Computed values

Within optB88-vdW, rhombohedral TiCo₂NiO₆ in R3 is found to have a computed band gap Eg of 0.3 eV.
Re2Co2Pd2GaAl in P-4m2 was studied in GGA-PBEsol, where its computed band gap Eg equals 0.0 eV.
Within PBEsol+DMFT, trigonal MoBaAsO₆ in P312 is found to have a computed band gap Eg of 0.3 eV.
Within GGA-PBEsol, InGa5Al2P2As6 in Fmm2 is found to have a computed band gap Eg of 0.8 eV.
post-aragonite CaCO3 in Pmmn (at 8 GPa) was studied in GGA-PBEsol, where its computed band gap Eg equals 4.3 eV.
Within GGA-PBEsol, CaCoRuGe2 in I-4m2 (+2.4% uniaxial strain along [001], other dimensions held) is found to have a computed band gap Eg of 0.0 eV.
monoclinic SnPb₆S₃Se₄ in Cm was studied in DFT-LDA (remark: doubtful: so small a gap may close between the k-points), where its computed band gap Eg equals 0.1 eV.
Within rev-vdW-DF2, orthorhombic Al₂Ag₂NiRhTi₂ in F222 is found to have a computed band gap Eg of 0.0 eV.
CdTeO4 in Pmn21 was studied in PBE0@PBE, where its computed band gap Eg equals 3.6 eV.
Within PBEsol+DMFT, tetragonal NbTl₂CsS₄ in I4̄2m is found to have a computed band gap Eg of 2.6 eV.
tetragonal AlNi₃Y₂Ge₄ in P4̄m2 was studied in BEEF-vdW, where its computed band gap Eg equals 0.0 eV.
tetragonal CoHgC₄N₄Se₄ in I4̄ was studied in PBEsol+DMFT, where its computed band gap Eg equals 2.7 eV.